Calculated properties

ordered Ge1.5Si1.5N4 in Pm, monoclinic, nitrogen-site carbon (site 3 of 8), 1 in every 16 substituted; MACE-MPA-0 (machine-learned potential); energy of substitution: 2.52 eV